According to PET-OMat-S+D3(BJ) (machine-learned potential), H$_{4}$MgZnO$_{4}$ (space group C2/m, #12) (+0.75% uniaxial strain along [010]) has a lowest ω$_{opt}$(Γ) (< 0 if imaginary) of 142.6 1/cm. According to MACE-MPA-0 (machine-learned potential), WMoNi$_{3}$Al$_{7}$ (space group P312, #149) has a lowest ω$_{opt}$(Γ) (< 0 if imaginary) of 83.69 1/cm. According to r²SCAN, KTlBr2 (space group P-3m1) has a lowest ω$_{opt}$(Γ) (< 0 if imaginary) of 37.95 1/cm. At the GGA-PBEsol level, anatase-type SnO$_{2}$ shows a lowest ω$_{opt}$(Γ) (< 0 if imaginary) of 142.7 1/cm, a ⟨ε$_{∞}$⟩ of 4.188 and a directionally averaged long-wavelength refractive index of 2.046. Measurements on SnO2 (rutile, P42/mnm) find an electronic permittivity of 3.9. Measurements on SnO2 (tetragonal, P42/mnm) find a refractive index of 1.997 (293 K). According to MACE-MPA-0 (machine-learned potential), PbCaTiZrO$_{6}$ (space group F-43m, #216) has a lowest ω$_{opt}$(Γ) (< 0 if imaginary) of -190.9 1/cm. According to GGA-PBEsol, α-CaF$_{2}$ has a lowest ω$_{opt}$(Γ) (< 0 if imaginary) of 250.3 1/cm and a ⟨ε$_{∞}$⟩ of 2.316. Experiment gives it an electronic permittivity of 2.05. According to GGA-PBEsol, AgLiCl$_{2}$ (space group R-3m, #166) has a lowest ω$_{opt}$(Γ) (< 0 if imaginary) of 85.24 1/cm. According to MACE-MPA-0 (machine-learned potential), RuCoNi (space group C2/m, #12) has a lowest ω$_{opt}$(Γ) (< 0 if imaginary) of 131.6 1/cm.